DFT results

Q: What does rev-vdW-DF2 give for Al(CH3)Br2 adsorbed on Al-terminated γ-TiAl(110) (remark: some starts fell apart, so it may be short-lived)?
A: The shortest bond from adsorbate Al to surface Ti is 2.80 Å, the shortest bond from adsorbate Al to surface Al is 2.93 Å, the shortest bond from adsorbate Br to surface Al is 2.50 Å, the longest Al-Br bond length within the adsorbate is 2.62 Å, the Al-C bond length within the adsorbate is 1.98 Å and the C-H bond length within the adsorbate is 1.10 Å.

Q: What does rev-vdW-DF2 give for Al(CH3CH(CH2)CH3)(N(CH3)2) adsorbed on Al-terminated Al3Ti(110)?
A: The shortest bond from adsorbate Al to surface Ti is 2.72 Å, the shortest bond from adsorbate Al to surface Al is 2.82 Å, the shortest bond from adsorbate N to surface Al is 2.01 Å, the Al-C bond length within the adsorbate is 2.00 Å, the longest C-C bond length within the adsorbate is 1.54 Å and the Al-N bond length within the adsorbate is 2.00 Å.